Nb2O7Te (#19); r²SCAN; electronic permittivity 5.19
Br2Ge3La3 (#12); r²SCAN+rVV10; density 6.05 g/cm³; energy above competing phases -38 meV/atom; cohesive energy 4.91 eV/atom; states at Fermi level 0.27 per eV per atom
AcNiSi3 (#107); r²SCAN; phonon-limited resistivity at 300 K along the best direction in r2SCAN 10.45 μΩ cm; ratio of the highest to the lowest resistivity by direction in r2SCAN 4.33; phonon-limited resistivity at 77 K by Ziman's formula in r2SCAN 1.55 μΩ cm; rise of the phonon-limited resistivity with temperature at 300 K in r2SCAN 0.393 % per K; Drude lifetime of the electrons at 300 K in r2SCAN 15.9 fs; plasma energy in r2SCAN 4.68 eV
PdSSn (#29); r²SCAN+rVV10; density 7.36 g/cm³; energy above competing phases -32 meV/atom; cohesive energy 4.23 eV/atom